Calculated properties

Within PET-OMat-S (machine-learned potential), a substitutional Si atom (SiC) (site 1 of 2) in graphite (C) (space group P63/mmc) (on 1 of 36 sublattice sites) (remark: doubtful: it includes the strain energy of another functional's geometry) is found to have a substitution energy E_sub of 4.56 eV.

A Cl-for-S substitution (ClS) (next to 2 Cd and 2 Zn) in CdZn2S3 (space group I-4m2) (on 1 of 15 sublattice sites) was studied in SevenNet-0 (machine-learned potential), where its substitution energy E_sub equals -0.18 eV.

An O-for-F substitution (OF) in Cs3AlF6 (space group Fm-3m) (on 1 of 24 sublattice sites) was studied in DFT-PBE, where its substitution energy E_sub equals 4.19 eV.

A Cd-for-In substitution (CdIn) (site 1 of 2) in In2GaAs3 (space group P3m1) (on 1 of 8 sublattice sites) was studied in DFT-PBE (remark: doubtful), where its substitution energy E_sub equals 0.73 eV.